## GeCu2O4 [C2/c, no. 15], biaxially strained by -1% in the (110) plane
HSE06 results
magnetization M: 0.00 Bohr magnetons per atom